First-principles data

Compound; Symmetry; Case; Theory; Vacuum work function [eV]
CaPt2In7; I4/mmm; (103) surface; r2SCAN meta-GGA; 3.53
Ga2CoSc3 (102) surface; P4/mmm, No. 123; -; r2SCAN meta-GGA; 3.62
W3TaHf2 (0001) surface; P6_3/mmc, No. 194; -; r2SCAN meta-GGA; 3.03
Rh2AcSi2 (001) surface; I4/mmm, No. 139; -; r2SCAN meta-GGA; 2.11